Computed values

PBEsol on rescaled r2SCAN geometries run on WC (P-6m2), S at a vacancy trap on the C sublattice, sulfur with 6 W and 8 C in its coordination shell (remark: not checked against measurements) finished: E_b of interstitial S to the vacancy (no ZPE, E_b > 0 for attraction) = 7.62 eV, zero-point-corrected vacancy binding energy E_bind of interstitial S (ZPE from r2SCAN, positive when binding is favorable) = 7.61 eV